Simulation summary

Task: estimate the r²SCAN result for MnGa7Al24N32 (space group Cm).
Answer: mean atomic volume 10.7 Å^3/atom

Task: estimate the HSE result for SrGaP (space group Pnma, #62).
Answer: ρ_calc 4.30 g/cm^3 and energy relative to competing phases 16 meV/atom

Q: What does r²SCAN give for Co8Ni (space group I4/mmm)?
A: The minimum anti-site pair energy is 0.03 eV.

Q: What does r²SCAN give for the (101) surface of BiCuW2O8 (space group P-1, #2)?
A: The surface energy per unit area is 0.40 J/m2.

Task: estimate the r2SCAN+rVV10 result for Hg3Cd2 (space group Fdd2) (remark: with most of the surface rearranged).
Answer: elongation of the equilibrium morphology 1.05, Wulff shape flatness 1.025, Wulff area ratio A_{hkl}/A_total for the dominant form 34 %, weighted surface energy of the Wulff shape 0.55 J/m2, energy of formation for a particle 5 nanometres in size 0.117 eV/atom and particle sphericity from the Wulff construction 0.95

Task: estimate the r²SCAN result for Ti2MoC2 (space group C2/m, #12).
Answer: G-modulus 99 GPa and Young's modulus E 254 GPa

Task: estimate the HSE result for Ag16AuIn15Te24Se8 (space group P1).
Answer: calculated E_gap 0.00 eV

Q: What does r²SCAN give for the (100) surface of HfTi2C (space group Cmmm, #65)?
A: The workfunction is 4.06 eV.

Task: estimate the r²SCAN result for MgZr4N5 (space group I4/m, #87).
Answer: elongation of the equilibrium morphology 1.01, Wulff shape flatness 1, Wulff area ratio A_{hkl}/A_total for the dominant form 67 %, weighted surface energy of the Wulff shape 1.55 J/m2, energy of formation for a particle 5 nanometres in size -1.658 eV/atom and particle sphericity from the Wulff construction 0.81

Task: estimate the r²SCAN result for BaCu10P4 (space group C2/m).
Answer: calculated E_gap 0.00 eV

Task: estimate the r2SCAN+rVV10 result for the (001) surface of VOBr (space group Pmmn, #59).
Answer: VBM depth below vacuum 5.78 eV

Task: estimate the GGA-PBEsol result for Cd24Be7SnSe32 (space group P-43m, #215).
Answer: ρ_calc 5.52 g/cm^3 and energy relative to competing phases 48 meV/atom

Task: estimate the r²SCAN result for Ti5Ta (space group P-62m, #189).
Answer: ρ_calc 6.65 g/cm^3, energy relative to competing phases 73 meV/atom, E_coh 5.16 eV/atom and DOS at the Fermi level 1.36 per eV per atom

Q: What does r2SCAN+D4 give for PrRhBr (space group P-3m1, #164)?
A: The elongation of the equilibrium morphology is 1, the Wulff shape flatness is 11.33, the Wulff area ratio A_{hkl}/A_total for the dominant form is 85 %, the weighted surface energy of the Wulff shape is 0.21 J/m2 and the particle sphericity from the Wulff construction is 0.41.

Q: What does r²SCAN give for Hf14ZrTaO32 (space group P1)?
A: The ΔHf is -3.73 eV/atom.

Q: What does r2SCAN+rVV10 give for N3SO2F (space group Cc, #9)?
A: The ΔHf is -0.50 eV/atom.